DFT results

Crystal, Symmetry, Method, Remark, Energy of mixing from SnHfSSe3 and SnSiSSe3 in the P3m1 structure [meV/atom]
Sn2HfSiS2Se6, Cm, rev-vdW-DF2, doubtful: it includes the strain energy of another functional's geometry, 33.98